{"compound": "SrGe2P2", "space_group": "P42mc", "method": "r2SCAN + spin-orbit coupling", "energy separation of the spin-split valence bands [meV]": 0.00, "conduction-electron spin splitting [meV]": 5}
{"compound": "InRu5Nb4", "space_group": "P4/mmm", "method": "r²SCAN", "ε2^inter(3 eV)": 28, "ε2^inter(5 eV)": 16}
{"compound": "AgTe2S4", "space_group": "C2/m", "method": "r2SCAN+rVV10", "atomic volume [Å^3/atom]": 26.0}
{"compound": "BeRh5Mg2B2", "space_group": "P4/mbm", "method": "r²SCAN", "ε2^inter(3 eV)": 10, "ε2^inter(5 eV)": 8.0}
{"compound": "Pt2VTa", "space_group": "P4/mmm", "method": "r²SCAN", "E_f [eV atom⁻¹]": -0.67}
{"compound": "Cu2CeLi2S4", "space_group": "C2/m", "method": "r²SCAN", "cerium 5d occupation number per atom": 2.3, "cerium 4f occupation number per atom": 1.0, "barycentre of the filled part of the Ce 4f band referenced to the valence band edge Ev [eV]": -1.23, "copper 3d occupation number per atom": 9.7, "barycentre of the filled part of the Cu 3d band referenced to the valence band edge Ev [eV]": -2.15, "sulfur 3p occupation number per atom": 4.8}
{"compound": "PuPb2SrO6", "space_group": "C2/m", "method": "r2SCAN+U", "main component Vzz of the EFG tensor at Sr [×10²¹ V/m²]": -10.0, "Sr quadrupolar asymmetry parameter ηQ": 0.49, "Sr quadrupolar coupling constant CQ (absolute value) [MHz]": 73.9, "highest-frequency Sr NQR line [MHz]": 12.1, "main component Vzz of the EFG tensor at Pb [×10²¹ V/m²]": -15.2, "Pb quadrupolar asymmetry parameter ηQ": 0.89}
{"compound": "CuYbK2Cl6", "space_group": "Fm-3m", "method": "r2SCAN+rVV10", "atomic volume [Å^3/atom]": 25.7}
{"compound": "CoPtBe2", "space_group": "Fm-3m", "method": "r²SCAN", "cobalt 3d occupation number per atom": 7.8, "cobalt 3d band centre (filled states only, Fermi level at zero) [eV]": -1.78, "platinum 5d occupation number per atom": 8.8, "platinum 5d band centre (filled states only, Fermi level at zero) [eV]": -4.57}
{"compound": "GaTeSe2", "space_group": "P1", "method": "r2SCAN+rVV10", "electron effective mass [mₑ]": 0.48}
{"compound": "InMgSrGe2", "space_group": "I-4m2", "method": "r²SCAN", "main component Vzz of the EFG tensor at Ge [×10²¹ V/m²]": -12.1, "Ge quadrupolar asymmetry parameter ηQ": 0.63, "Ge quadrupolar coupling constant CQ (absolute value) [MHz]": 57.5, "highest-frequency Ge NQR line [MHz]": 9.26}
{"compound": "AgYSrS3", "space_group": "C2/m", "method": "r²SCAN", "electron effective mass me* along the b direction [mₑ]": 0.35, "electron effective mass along the c axis [mₑ]": 0.37, "me* (⊥ bc) [mₑ]": 1.1}
{"compound": "IrVHf", "space_group": "Imma", "method": "r²SCAN", "ε2^inter(0.5 eV)": 56, "ε2^inter(0.75 eV)": 46, "ε2^inter(1 eV)": 36, "ε2^inter(1.25 eV)": 33, "ε2^inter(1.5 eV)": 36, "ε2^inter(2 eV)": 28}
{"compound": "Fe2Si3", "space_group": "P-4c2", "method": "r²SCAN", "in-plane (ab) hole effective mass [mₑ]": 0.86, "hole effective mass along the c axis [mₑ]": 0.26}
{"compound": "PuSrTlBr6", "space_group": "P-31c", "method": "r2SCAN+U", "net magnetic moment μ [Bohr magnetons per atom]": 0.56}
{"compound": "RbNp(SO4)2", "space_group": "P21/c", "method": "r²SCAN", "Np magnetic moment [μ_B]": 3.55}
{"compound": "SrRhRuO6", "space_group": "P312", "method": "r²SCAN", "elastic constant C11 [GPa]": 222, "elastic constant C12 [GPa]": 130, "elastic constant C13 [GPa]": 58.9, "elastic constant C33 [GPa]": 96.6, "elastic constant C44 [GPa]": 37.0, "elastic constant C15 [GPa]": 14.2}
{"compound": "C11H12Cl3NO3", "space_group": "P-1", "method": "r2SCAN+rVV10", "energy separation between the two highest valence bands [eV]": 0.14}
{"compound": "Y5HfN6", "space_group": "C2/m", "method": "r²SCAN", "bulk modulus [GPa]": 186}
{"compound": "NiPd14Pt", "space_group": "Amm2", "method": "r²SCAN", "resistivity–mean free path product along the worst axis [×10⁻¹⁶ Ω m²]": 12.8, "spin polarization of the current [%]": 23}
{"compound": "ZrPt5Zn4", "space_group": "P4/mmm", "method": "r²SCAN", "zirconium 4d occupation number per atom": 3.0, "zirconium 4d band centre (filled states only, Fermi level at zero) [eV]": -2.79, "platinum 5d occupation number per atom": 9.2, "platinum 5d band centre (filled states only, Fermi level at zero) [eV]": -3.65, "zinc 3d occupation number per atom": 10, "zinc 3d band centre (filled states only, Fermi level at zero) [eV]": -7.59}
{"compound": "Pt5PdCa6", "space_group": "Cmmm", "method": "r²SCAN", "reflectance at a wavelength of 450 nm [%]": 61, "reflectance at a wavelength of 550 nm [%]": 70, "reflectance at a wavelength of 633 nm [%]": 75, "reflectance at a wavelength of 650 nm [%]": 75}
{"compound": "LaYAlSi", "space_group": "Amm2", "method": "r²SCAN", "aluminum 3p occupation number per atom": 2.2, "aluminum 3p band centre (filled states only, Fermi level at zero) [eV]": -2.31, "silicon 3p occupation number per atom": 3.1, "silicon 3p band centre (filled states only, Fermi level at zero) [eV]": -2.44}
{"compound": "IrPtB", "space_group": "Fdd2", "method": "r²SCAN", "mean Bader effective charge QB of Ir [e]": -0.19, "mean Bader effective charge QB of Pt [e]": -0.14, "mean Bader effective charge QB of B [e]": 0.33}
{"compound": "InVHfC", "space_group": "P-6m2", "method": "r²SCAN", "E_f [eV atom⁻¹]": -0.56}
{"compound": "Cu5PtCl12", "space_group": "C2/m", "method": "r2SCAN+U+rVV10", "shortest Cu–Cl distance [angstrom]": 2.30, "shortest Pt–Cl distance [angstrom]": 2.33}
{"compound": "IrMg2", "space_group": "Cmcm", "method": "r²SCAN", "mean Bader atomic volume of magnesium [Å3]": 5.7, "mean Bader atomic volume of iridium [Å3]": 36.7}
{"compound": "La6As2Se3S", "space_group": "C2/m", "method": "r2SCAN+rVV10", "elastic constant C11 [GPa]": 171, "elastic constant C12 [GPa]": 24.8, "elastic constant C13 [GPa]": 30.1, "elastic constant C22 [GPa]": 130, "elastic constant C23 [GPa]": 73.6, "elastic constant C33 [GPa]": 122}
{"compound": "Na6Fe2C4O16S", "space_group": "Fddd", "measured": "Na6Fe2C4O16S (Fd-3): refractive index = 1.55 (at 589 nm, only one index listed)", "method": "r2SCAN+U shifted to the HSE06 gap", "refractive index n along [100] at λ = 589 nm": 1.62, "b-axis refractive index at 589 nm": 1.61, "refractive index along the c axis at 589 nm": 1.62}
{"compound": "NH4MnPO4·H2O", "space_group": "Pmn21", "method": "r2SCAN+U+rVV10", "intralayer electron effective mass [mₑ]": 0.48, "electron density-of-states effective mass [mₑ]": 0.47, "effective density of states in the conduction band at room temperature [cm⁻³]": 8.2e+18, "energy offset of the next same-spin conduction band [eV]": 1.27, "hole effective mass [mₑ]": 8.0, "in-plane hole effective mass m*h,∥ [mₑ]": 5.4}
{"compound": "Al6Ni6Ti", "space_group": "Immm", "method": "r²SCAN", "remark": "metallic, and in good metals electrons carry most of the heat", "Pugh ratio (K/G)": 1.74, "longitudinal speed of sound [km/s]": 7.10, "shear-wave speed cs [km/s]": 4.05, "average speed of sound [km/s]": 4.50, "Debye temperature [K]": 574, "κ_min [W m-1 K-1]": 1.6}
{"compound": "W2La2N5", "space_group": "P4/mmm", "method": "r²SCAN", "lanthanum 5d occupation number per atom": 1.4, "lanthanum 5d band centre (filled states only, Fermi level at zero) [eV]": -3.92, "lanthanum 4f occupation number per atom": 0.3, "lanthanum 4f band centre (filled states only, Fermi level at zero) [eV]": -2.57, "tungsten 5d occupation number per atom": 3.7, "tungsten 5d band centre (filled states only, Fermi level at zero) [eV]": -4.54}